YPd2Si(100) surface [Pnma, No. 62], 7.3 Å film / r²SCAN+SOC / density of states within about 0.2 eV of the Fermi level: 0.770 states/eV per atom
MoIr2(100) surface [Pnma, No. 62], 4.8 Å film / DFT-PBEsol / density of states within about 0.2 eV of the Fermi level: 1.103 states/eV per atom
TiNbGe2Si2 [C2], (100) surface, 8.5 Å film / DFT-r2SCAN / density of states within about 0.2 eV of the Fermi level: 0.497 states/eV per atom
Y3Cu(110) surface [P4/mmm, No. 123], 7.3 Å film / DFT-HSE06 / density of states within about 0.2 eV of the Fermi level: 1.397 states/eV per atom
BaAgBi [P-6m2, No. 187] / DFT-HSE06 / density of states within about 0.2 eV of the Fermi level: 0.020 states/eV per atom
Mg2Y2Cu [Ibam], (100) surface, 12.7 Å film / HSE12 / density of states within about 0.2 eV of the Fermi level: 0.640 states/eV per atom
Mg2Ga(0001) surface [P63/mmc, No. 194], 7.2 Å film / DFT-r2SCAN (remark: doubtful) / density of states within about 0.2 eV of the Fermi level: 0.467 states/eV per atom
BaIr2Sn2 [I4/mmm, No. 139] / DFT-r2SCAN / density of states within about 0.2 eV of the Fermi level: 0.287 states/eV per atom
Ca3Mg3In2(10-10) surface [P-62m, No. 189], 6.9 Å film / DFT-r2SCAN (remark: doubtful) / density of states within about 0.2 eV of the Fermi level: 0.729 states/eV per atom
SrCo2Ga2(100) surface [P4/nmm, No. 129], 4.2 Å film / DFT-r2SCAN / density of states within about 0.2 eV of the Fermi level: 0.549 states/eV per atom / spin polarisation near the Fermi level: -5.73 % / largest spin moment on one atom: 1.763 μB
La4Br5Cl [C2/m, No. 12] / DFT-PBEsol / density of states within about 0.2 eV of the Fermi level: 0.473 states/eV per atom
Ge2Si2C [Cm], (010) surface, 5.4 Å film / vdW-DF3-opt1 / density of states within about 0.2 eV of the Fermi level: 0.454 states/eV per atom
WAl [Fd-3m], (110) surface, 8.8 Å film / DFT (LDA) / density of states within about 0.2 eV of the Fermi level: 0.600 states/eV per atom
HfPdCu, (110) film, about 7 Å thick, with Mn for the outermost Cu / DFT-HSE06 / density of states within about 0.2 eV of the Fermi level: 0.493 states/eV per atom / spin polarisation near the Fermi level: -16.39 % / largest spin moment on one atom: 4.239 μB
AuInSn [F-43m], (110) surface, 4.7 Å film / r²SCAN+SOC (remark: doubtful) / density of states within about 0.2 eV of the Fermi level: 0.548 states/eV per atom
La2ScZn [P4mm], (110) surface, 7.5 Å film / r²SCAN+SOC / density of states within about 0.2 eV of the Fermi level: 1.158 states/eV per atom
Ba3Mg2Zn(110) surface [P4/mmm, No. 123], 11.6 Å film / DFT-r2SCAN (remark: doubtful) / density of states within about 0.2 eV of the Fermi level: 1.098 states/eV per atom
Ta5Rh(010) surface [Cmmm, No. 65], 13.6 Å film / MS-PBEl / density of states within about 0.2 eV of the Fermi level: 0.946 states/eV per atom
FeCo5 [P-3m1], (10-10) surface, 10.2 Å film / DFT-r2SCAN (remark: doubtful: the cells may differ in a second way, such as a distortion that only some of them made, so their differences needn't come from the stated change) / density of states within about 0.2 eV of the Fermi level: 0.835 states/eV per atom / spin polarisation near the Fermi level: -69.04 % / largest spin moment on one atom: 2.834 μB
HfPtPd2 [Cmcm, No. 63] / DFT (LDA) / density of states within about 0.2 eV of the Fermi level: 0.264 states/eV per atom
YNb2Ru3(110) surface [P4/mmm, No. 123], 6.7 Å film / DFT-PBEsol / density of states within about 0.2 eV of the Fermi level: 0.869 states/eV per atom
MgLa2Al(110) surface [P4/mmm, No. 123], 10.7 Å film / TASK (remark: doubtful: the cells may differ in a second way, such as a distortion that only some of them made, so their differences needn't come from the stated change) / density of states within about 0.2 eV of the Fermi level: 0.937 states/eV per atom
Mg2CuNiGe2(010) surface [Ibam, No. 72], 6.2 Å film / DFT-r2SCAN / density of states within about 0.2 eV of the Fermi level: 0.636 states/eV per atom
Pr2Pt2In(100) surface [P4/mbm, No. 127], 7.7 Å film / DFT-PBEsol / density of states within about 0.2 eV of the Fermi level: 3.003 states/eV per atom / spin polarisation near the Fermi level: 80.12 % / largest spin moment on one atom: 2.207 μB
MgScAu2Si2(11-20) surface [P-6m2, No. 187], 8.4 Å film / DFT-r2SCAN / density of states within about 0.2 eV of the Fermi level: 0.381 states/eV per atom
Zr2TiAu(110) surface [P4/mmm, No. 123], 4.4 Å film / vdW-DF / density of states within about 0.2 eV of the Fermi level: 1.508 states/eV per atom
HfTiNiSi3 [Amm2, No. 38] / DFT-HSE06 / density of states within about 0.2 eV of the Fermi level: 0.432 states/eV per atom
Zr3Zn4In2(110) surface [C2/m, No. 12], 7.9 Å film / mBEEF / density of states within about 0.2 eV of the Fermi level: 0.834 states/eV per atom
Hf4C2AsSe(11-20) surface [P-6m2, No. 187], 5.1 Å film / rev-vdW-DF2 / density of states within about 0.2 eV of the Fermi level: 0.626 states/eV per atom
Ba2InO4 [I4/mmm], (001) surface, 13.2 Å film / DFT-r2SCAN / density of states within about 0.2 eV of the Fermi level: 1.170 states/eV per atom
BaZnAl3 [I-4m2, No. 119] / DFT (LDA) / density of states within about 0.2 eV of the Fermi level: 0.356 states/eV per atom
Bi2AsS(11-20) surface [R-3m, No. 166], 4.0 Å film / DFT-HSE06 / density of states within about 0.2 eV of the Fermi level: 0.331 states/eV per atom